Relaxed structures from a DFT study of interstitial Li at the C core of the 30° Shockley partial in SiC (F-43m)

They can include metastable forms and reference structures, such as a clean host or a free molecule. Learned potentials proposed many of the starting structures, and made any amorphous part.

The defect in the dipole's cell (C288LiSi288, charge +1), relaxed in r2SCAN:
577
Lattice="16.4965 -15.1155 0.7512 15.6266 15.1155 -0.6638 0 0 12.3218" pbc="T T T"
C 9.609 7.228 -0.274
Si 20.343 5.344 -0.165
C 20.323 7.224 -0.17
Si 11.408 7.854 -0.188
Si 22.093 7.856 -0.225
C 11.425 9.747 -0.167
C 16.856 2.195 -0.055
Si 13.279 2.825 -0.093
Si 18.62 2.829 -0.079
C 13.225 4.709 -0.143
C 18.574 4.712 -0.123
Si 15.008 5.335 -0.121
C 14.988 7.221 -0.131
Si 16.768 7.846 -0.126
C 16.77 9.732 -0.101
Si 13.22 10.369 -0.106
Si 18.545 10.351 -0.118
C 18.56 12.237 -0.064
Si 11.684 0.298 0.047
Si 16.94 0.31 0.031
C 13.268 12.26 -0.035
Si 15.065 12.895 -0.014
C 9.988 -0.374 0.137
Si 9.995 -2.269 0.236
Si 20.634 -2.188 0.179
C 22.521 -5.334 0.318
C 24.323 -2.761 0.334
Si 8.253 -4.819 0.369
Si 24.316 -4.68 0.388
C 8.273 -2.993 0.363
C 6.464 -5.393 0.457
Si 4.693 -2.268 0.568
Si 26.15 -2.174 0.654
C 4.699 -0.373 0.724
C 31.682 -0.324 0.848
Si 3.021 0.313 0.763
Si 29.927 0.316 0.899
C 3.238 2.203 0.915
C 26.305 -0.286 0.956
Si 5.055 2.816 0.978
Si 26.524 2.894 1.139
C 5.101 4.706 1.055
C 26.546 4.765 1.171
Si 6.904 5.322 1.19
Si 8.71 7.874 1.241
C 7.363 -0.496 1.264
C 8.79 2.144 1.318
C 24.753 2.347 1.258
C 10.527 4.701 1.327
Si 22.996 5.386 1.289
C 22.985 7.254 1.298
Si 10.575 2.812 1.385
Si 21.274 2.844 1.402
C 15.905 4.709 1.427
C 21.237 4.727 1.366
Si 12.319 5.335 1.381
Si 17.68 5.337 1.417
C 12.306 7.224 1.365
C 17.659 7.22 1.409
Si 14.095 7.85 1.406
Si 19.434 7.845 1.382
C 14.106 9.739 1.434
C 19.431 9.727 1.403
C 23.089 -0.311 1.492
C 14.182 2.193 1.471
C 19.518 2.204 1.466
Si 15.956 2.824 1.473
Si 15.891 10.365 1.451
C 15.93 12.256 1.514
Si 17.712 12.888 1.505
C 12.53 -0.327 1.623
C 17.847 -0.319 1.583
Si 9.001 0.267 1.582
Si 14.287 0.308 1.584
Si 19.603 0.319 1.551
Si 24.729 0.528 1.593
C 14.402 -12.904 1.695
Si 16.183 -12.272 1.675
C 16.232 -10.383 1.733
Si 18.016 -9.754 1.744
Si 16.222 -4.72 1.739
C 16.175 -2.835 1.689
Si 12.615 -2.214 1.708
Si 17.945 -2.204 1.684
Si 12.691 -9.738 1.781
C 12.692 -7.857 1.799
C 18.033 -7.865 1.766
Si 14.466 -7.232 1.767
Si 19.819 -7.238 1.801
C 14.448 -5.348 1.754
C 19.812 -5.348 1.781
Si 10.891 -4.74 1.82
Si 21.599 -4.711 1.829
C 10.858 -2.856 1.786
C 21.558 -2.824 1.764
Si 7.357 -2.307 1.844
Si 23.335 -2.159 1.786
C 23.417 -7.887 1.917
Si 9.137 -7.25 1.899
C 9.125 -5.379 1.911
C 25.221 -5.332 1.964
Si 5.578 -4.775 2.015
C 5.592 -2.902 2.048
Si 27.027 -4.727 2.113
Si 5.796 0.27 2.143
C 27.067 -2.835 2.189
Si 28.883 -2.217 2.265
C 2.176 -0.331 2.291
Si 0.431 0.314 2.334
C 29.03 -0.323 2.418
Si 27.296 0.323 2.506
C 5.989 2.15 2.506
C 27.38 2.224 2.648
Si 25.662 5.384 2.734
Si 7.819 2.747 2.781
Si 23.892 2.947 2.827
C 7.814 4.663 2.763
C 23.878 4.799 2.817
Si 9.61 5.322 2.84
C 9.61 7.227 2.807
C 22.165 2.224 2.942
C 13.222 4.706 2.938
Si 20.345 5.346 2.915
C 14.989 7.222 2.949
C 20.325 7.228 2.91
Si 11.406 7.855 2.892
Si 22.096 7.862 2.855
C 11.421 9.749 2.914
Si 22.225 0.331 3.042
C 11.486 2.182 2.964
C 16.859 2.196 3.024
Si 13.272 2.819 2.99
Si 18.622 2.83 3
C 18.576 4.714 2.957
Si 15.006 5.334 2.959
Si 16.771 7.848 2.954
C 16.778 9.738 2.979
Si 13.217 10.37 2.976
Si 18.558 10.361 2.961
C 13.259 12.262 3.049
C 18.6 12.256 3.012
C 15.194 -0.322 3.128
C 20.488 -0.311 3.119
Si 11.59 0.301 3.135
Si 16.949 0.31 3.11
Si 15.054 12.895 3.068
C 17.059 -12.906 3.204
Si 18.853 -12.275 3.216
C 13.513 -2.842 3.247
C 18.856 -2.834 3.249
Si 15.275 -2.207 3.217
C 9.792 -0.344 3.218
Si 13.529 -12.266 3.255
C 13.568 -10.377 3.306
C 18.906 -10.386 3.284
Si 20.701 -9.764 3.338
Si 15.346 -9.75 3.283
C 15.356 -7.862 3.303
Si 17.136 -7.235 3.303
C 11.788 -5.359 3.344
C 17.122 -5.348 3.288
Si 13.555 -4.725 3.295
Si 18.903 -4.72 3.304
Si 9.946 -2.223 3.317
Si 20.63 -2.194 3.264
C 10.033 -7.866 3.412
C 20.723 -7.868 3.354
Si 11.804 -7.237 3.352
Si 22.517 -7.237 3.429
C 22.523 -5.33 3.397
C 24.332 -2.751 3.411
C 6.458 -5.378 3.539
Si 8.219 -4.74 3.456
Si 24.319 -4.677 3.466
C 8.18 -2.817 3.454
Si 4.765 -2.251 3.631
Si 26.18 -2.186 3.732
C 4.944 -0.354 3.727
Si 3.139 0.301 3.814
C 31.65 -0.324 3.936
C 26.421 -0.319 4.049
Si 29.902 0.317 3.991
Si 24.775 0.527 3.958
C 3.261 2.196 3.99
Si 5.069 2.812 4.049
C 5.106 4.707 4.13
Si 26.538 2.901 4.224
C 24.783 2.341 4.344
C 26.552 4.77 4.253
Si 6.906 5.323 4.261
Si 8.71 7.876 4.319
C 8.754 2.126 4.408
C 10.52 4.692 4.409
C 21.236 4.728 4.447
Si 22.994 5.389 4.376
C 12.304 7.221 4.445
C 22.984 7.256 4.379
C 14.187 2.193 4.548
C 19.514 2.204 4.546
Si 10.558 2.798 4.467
Si 21.27 2.845 4.485
C 15.907 4.709 4.507
Si 12.316 5.33 4.461
Si 17.681 5.337 4.497
C 17.659 7.22 4.489
Si 14.095 7.849 4.486
Si 19.434 7.845 4.462
C 14.107 9.739 4.512
C 19.429 9.726 4.486
Si 15.893 10.366 4.528
C 23.198 -0.274 4.597
Si 14.288 0.308 4.644
Si 19.591 0.319 4.641
Si 15.958 2.824 4.551
C 15.935 12.257 4.587
Si 17.719 12.891 4.572
C 12.534 -0.329 4.667
C 17.839 -0.319 4.668
C 14.395 -12.903 4.777
Si 16.179 -12.27 4.756
C 16.23 -10.381 4.814
Si 18.015 -9.751 4.824
C 18.033 -7.862 4.846
Si 14.467 -7.232 4.849
C 14.448 -5.348 4.837
Si 16.221 -4.72 4.821
C 10.857 -2.858 4.838
C 16.173 -2.835 4.772
C 21.575 -2.81 4.843
Si 12.613 -2.215 4.774
Si 17.942 -2.204 4.767
Si 8.931 0.262 4.822
Si 12.694 -9.735 4.863
C 12.694 -7.855 4.882
Si 19.821 -7.235 4.88
C 19.816 -5.343 4.861
Si 10.891 -4.74 4.885
Si 21.605 -4.703 4.908
Si 23.364 -2.141 4.873
C 23.417 -7.885 4.995
Si 9.137 -7.252 4.96
C 9.127 -5.383 4.957
C 25.22 -5.33 5.045
Si 5.574 -4.775 5.104
Si 7.338 -2.3 5.105
Si 27.025 -4.727 5.198
C 5.579 -2.905 5.155
C 27.061 -2.835 5.283
C 2.197 -0.326 5.326
Si 28.876 -2.211 5.354
Si 0.444 0.314 5.386
Si 5.721 0.289 5.365
C 29.005 -0.316 5.522
Si 27.249 0.336 5.607
C 5.959 2.176 5.605
C 7.341 -0.489 5.681
C 27.379 2.229 5.734
C 7.809 4.677 5.842
Si 25.657 5.387 5.814
Si 7.8 2.768 5.853
Si 23.897 2.905 5.896
C 23.882 4.778 5.893
Si 9.61 5.328 5.918
C 9.61 7.231 5.887
Si 22.094 7.857 5.936
C 11.508 2.185 6.038
C 22.162 2.225 6.018
C 13.227 4.71 6.017
C 18.575 4.713 6.038
Si 15.009 5.337 6.039
Si 20.343 5.344 5.996
C 14.989 7.223 6.029
C 20.324 7.224 5.991
Si 16.77 7.848 6.034
Si 11.408 7.855 5.972
C 11.425 9.748 5.994
Si 18.548 10.357 6.041
Si 22.26 0.343 6.105
C 16.856 2.196 6.106
Si 13.282 2.826 6.066
Si 18.621 2.829 6.082
C 16.772 9.735 6.06
Si 13.221 10.37 6.055
C 18.568 12.244 6.094
C 13.269 12.261 6.126
Si 15.066 12.896 6.146
C 15.177 -0.321 6.21
C 20.505 -0.305 6.183
Si 11.674 0.3 6.2
Si 16.94 0.31 6.191
C 17.064 -12.906 6.278
Si 13.527 -12.266 6.339
Si 18.858 -12.275 6.289
C 13.503 -2.837 6.327
C 18.859 -2.832 6.328
Si 15.268 -2.206 6.297
Si 20.634 -2.188 6.34
C 9.976 -0.361 6.277
C 13.569 -10.377 6.387
C 18.908 -10.386 6.36
Si 20.702 -9.766 6.414
Si 15.346 -9.749 6.364
C 15.357 -7.862 6.384
C 20.724 -7.87 6.434
Si 11.799 -7.233 6.433
Si 17.137 -7.234 6.383
C 11.778 -5.351 6.424
C 17.124 -5.347 6.369
Si 13.549 -4.722 6.376
Si 18.905 -4.718 6.384
Si 9.991 -2.255 6.391
C 10.025 -7.853 6.493
Si 22.516 -7.235 6.506
C 22.521 -5.331 6.477
Si 8.254 -4.818 6.53
Si 24.316 -4.679 6.547
C 8.275 -2.994 6.524
C 24.323 -2.76 6.495
C 6.465 -5.392 6.618
Si 4.702 -2.247 6.709
Si 26.15 -2.173 6.815
C 4.723 -0.345 6.808
Si 3.036 0.317 6.905
C 31.683 -0.323 7.009
C 26.305 -0.286 7.118
Si 29.927 0.317 7.06
C 3.241 2.208 7.079
Si 5.057 2.823 7.13
C 5.103 4.712 7.221
Si 26.524 2.894 7.3
C 26.546 4.765 7.332
Si 6.902 5.34 7.334
C 7.369 -0.499 7.421
C 24.753 2.347 7.42
Si 22.996 5.386 7.45
Si 8.712 7.88 7.399
C 8.802 2.156 7.454
Si 10.586 2.817 7.534
C 10.532 4.706 7.486
C 21.237 4.727 7.527
Si 12.323 5.338 7.54
C 12.308 7.227 7.526
C 22.985 7.255 7.459
Si 19.435 7.847 7.542
C 14.184 2.194 7.632
C 19.518 2.204 7.627
Si 15.957 2.825 7.634
Si 21.274 2.844 7.563
C 15.906 4.71 7.588
Si 17.681 5.338 7.578
C 17.66 7.222 7.57
Si 14.097 7.852 7.567
C 14.108 9.741 7.595
C 19.432 9.73 7.563
Si 15.893 10.367 7.611
C 17.847 -0.319 7.744
C 23.089 -0.31 7.653
Si 9.007 0.274 7.727
Si 14.287 0.309 7.742
Si 19.603 0.319 7.712
C 15.934 12.258 7.673
Si 17.718 12.891 7.661
Si 16.183 -12.272 7.834
C 16.175 -2.835 7.849
Si 17.945 -2.204 7.845
C 12.53 -0.326 7.778
Si 24.729 0.528 7.755
C 14.402 -12.903 7.856
C 16.232 -10.382 7.894
Si 18.016 -9.753 7.904
Si 12.691 -9.738 7.942
C 18.033 -7.865 7.926
Si 14.466 -7.232 7.928
C 14.448 -5.348 7.915
C 19.813 -5.347 7.942
Si 16.222 -4.72 7.9
C 10.857 -2.854 7.942
C 21.558 -2.823 7.925
Si 12.614 -2.213 7.867
Si 23.335 -2.158 7.946
C 12.692 -7.857 7.96
Si 19.82 -7.237 7.96
Si 10.89 -4.738 7.978
Si 21.599 -4.711 7.989
Si 7.361 -2.308 8.003
C 23.416 -7.877 8.075
Si 9.137 -7.25 8.06
C 9.126 -5.379 8.072
C 25.222 -5.328 8.125
Si 5.577 -4.768 8.173
C 5.591 -2.89 8.202
Si 5.772 0.252 8.236
Si 27.028 -4.724 8.273
C 27.067 -2.833 8.35
Si 28.884 -2.216 8.426
C 2.19 -0.327 8.442
Si 0.438 0.314 8.491
C 29.031 -0.322 8.579
Si 27.297 0.324 8.667
C 6.009 2.156 8.673
C 27.38 2.225 8.809
Si 7.858 2.835 8.867
C 7.822 4.703 8.914
Si 25.662 5.384 8.895
Si 23.892 2.947 8.988
C 23.878 4.8 8.978
Si 9.624 5.34 8.996
C 9.614 7.237 8.968
Si 22.096 7.864 9.015
C 11.486 2.184 9.122
C 22.165 2.224 9.103
C 13.223 4.707 9.099
C 18.576 4.714 9.117
Si 15.008 5.336 9.12
Si 20.345 5.347 9.075
C 14.99 7.223 9.11
C 20.325 7.229 9.071
Si 16.772 7.849 9.115
Si 11.41 7.86 9.052
C 16.779 9.739 9.14
C 11.423 9.753 9.075
Si 13.219 10.372 9.137
Si 18.559 10.362 9.121
Si 22.225 0.331 9.203
C 16.859 2.196 9.185
Si 13.275 2.821 9.15
Si 18.622 2.83 9.161
C 13.261 12.263 9.21
C 18.601 12.258 9.173
Si 15.057 12.896 9.228
C 15.194 -0.322 9.289
C 20.488 -0.311 9.28
Si 11.602 0.302 9.29
Si 16.949 0.311 9.27
C 17.059 -12.905 9.363
Si 13.529 -12.266 9.415
Si 18.849 -12.272 9.371
C 18.907 -10.384 9.445
Si 15.346 -9.749 9.443
C 17.122 -5.348 9.449
C 13.513 -2.841 9.407
C 18.856 -2.833 9.41
Si 15.275 -2.207 9.377
Si 20.631 -2.194 9.426
C 9.804 -0.345 9.376
C 13.569 -10.376 9.466
Si 20.699 -9.758 9.497
C 15.356 -7.862 9.464
C 20.723 -7.865 9.516
Si 11.804 -7.237 9.513
Si 17.136 -7.234 9.463
C 11.788 -5.358 9.504
Si 13.555 -4.725 9.456
Si 18.903 -4.72 9.465
Si 9.951 -2.229 9.475
C 10.033 -7.866 9.573
Si 22.517 -7.234 9.59
C 22.523 -5.329 9.559
Si 8.219 -4.74 9.616
Si 24.32 -4.675 9.627
C 8.181 -2.816 9.615
C 24.333 -2.75 9.572
C 6.456 -5.373 9.699
Si 4.765 -2.252 9.789
Si 26.18 -2.185 9.893
C 4.95 -0.347 9.888
Si 3.135 0.305 9.97
C 31.656 -0.324 10.094
Si 24.775 0.527 10.12
C 3.254 2.198 10.148
C 26.421 -0.318 10.21
Si 29.906 0.317 10.151
Li 6.985 1.161 10.204
Si 5.042 2.829 10.212
C 5.107 4.711 10.293
Si 26.538 2.901 10.385
C 26.552 4.77 10.414
Si 6.907 5.328 10.427
C 24.783 2.341 10.505
Si 22.994 5.389 10.536
C 22.984 7.257 10.539
Si 8.712 7.878 10.481
C 8.75 2.126 10.572
Si 10.566 2.8 10.627
Si 21.27 2.845 10.646
C 10.518 4.693 10.569
C 21.236 4.728 10.608
Si 12.318 5.331 10.622
C 12.304 7.221 10.605
Si 14.095 7.849 10.647
Si 19.433 7.845 10.623
C 19.428 9.726 10.648
C 14.185 2.193 10.71
C 19.514 2.204 10.707
Si 15.958 2.824 10.713
C 15.906 4.709 10.668
Si 17.681 5.337 10.658
C 17.659 7.22 10.65
C 14.107 9.739 10.673
Si 15.893 10.366 10.689
C 15.935 12.257 10.748
Si 17.719 12.89 10.734
C 12.535 -0.329 10.829
C 17.839 -0.319 10.829
C 23.198 -0.274 10.758
Si 14.29 0.308 10.806
Si 19.591 0.319 10.802
C 14.396 -12.903 10.937
Si 16.178 -12.27 10.916
C 16.173 -2.835 10.933
Si 12.615 -2.216 10.935
Si 17.942 -2.204 10.928
C 16.23 -10.381 10.974
Si 18.014 -9.75 10.985
Si 12.694 -9.735 11.024
C 12.694 -7.855 11.043
C 18.033 -7.862 11.007
Si 14.467 -7.232 11.01
Si 19.821 -7.234 11.042
C 14.448 -5.347 10.998
C 19.816 -5.343 11.023
Si 10.892 -4.743 11.046
Si 16.221 -4.72 10.982
C 10.858 -2.86 10.999
C 21.575 -2.81 11.005
Si 23.365 -2.14 11.034
Si 9.008 0.234 11.003
Si 9.137 -7.252 11.121
C 9.127 -5.383 11.119
Si 21.605 -4.703 11.07
C 23.418 -7.885 11.158
C 25.22 -5.33 11.206
Si 5.573 -4.775 11.267
C 5.575 -2.901 11.32
Si 7.338 -2.304 11.264
Si 27.026 -4.726 11.359
C 27.062 -2.834 11.444
Si 28.877 -2.21 11.514
C 2.203 -0.326 11.489
Si 0.445 0.313 11.548
Si 5.632 0.219 11.622
C 29.006 -0.316 11.682
C 7.328 -0.481 11.83
Si 27.25 0.336 11.767
C 5.947 2.143 11.758
C 27.379 2.229 11.895
C 7.808 4.671 12.006
Si 25.657 5.387 11.975
Si 7.816 2.772 12.057
Si 23.897 2.905 12.057
C 23.882 4.778 12.053
Si 9.611 5.326 12.083
C 11.499 2.182 12.203
C 22.162 2.225 12.178
C 20.504 -0.305 12.344
Si 22.259 0.343 12.266
C 17.063 -12.906 12.439
C 15.177 -0.321 12.372
Si 13.527 -12.267 12.5
Si 18.853 -12.275 12.453
C 13.569 -10.377 12.548
C 18.908 -10.386 12.52
Si 15.346 -9.75 12.525
C 15.357 -7.862 12.545
Si 17.137 -7.234 12.544
C 17.124 -5.348 12.53
Si 13.55 -4.723 12.537
Si 18.904 -4.718 12.545
C 13.503 -2.837 12.489
C 18.859 -2.832 12.489
Si 15.269 -2.206 12.459
Si 20.701 -9.764 12.579
C 20.723 -7.87 12.595
Si 11.799 -7.234 12.594
C 11.778 -5.352 12.586
C 10.024 -7.853 12.654
Si 22.516 -7.238 12.671
